Simulation summary

compound	space group	case	method	remark	result
rhombohedral Ga4Al3P3As4	R3m	-	PET-MAD-S 1.6 (machine-learned potential)	-	Hill shear modulus 43.04 GPa; isotropic Young's modulus in the Voigt–Reuss–Hill (VRH) scheme 107.3 GPa; c11 136.2 GPa; c12 41.90 GPa; c13 33.50 GPa; c33 146.1 GPa
hexagonal Ti4GaC2Bi	P-6m2	-0.75% uniaxial strain parallel to [0001]	PBE	-	average lateral strain 0.122 %
InBCO	-	sheet	HSE06	-	computed band gap 2.02 eV
hexagonal Cu2SeTe	P-6m2	-	PBE	-	mean density of states in a window of roughly ±0.2 eV centred on EF 0.570 states/eV per atom; average electron speed at the Fermi level 6.164 10⁵ m/s
trigonal intermetallic Mo2RuCo	P3m1	-	LDA	-	average electron speed at the Fermi level 3.225 10⁵ m/s; spin polarisation near the Fermi level -8.95 %; maximum site-projected spin moment 0.742 Bohr magnetons
NiPtAg2Co4	P4/mmm	-	PBE	-	net magnetic moment μ 0.96 μB per atom
HfSeS	-	atomically thin sheet	LDA	doubtful	ionization potential (IP) 6.02 eV
YLuCl6 (yttrium lutetium chloride)	-	atomically thin sheet, in-plane strain: +1.5%, biaxial	PBE	-	energy difference ΔE with respect to the unstrained lattice 0.993 meV per atom; average in-plane stress (tensile positive) 0.392 N/m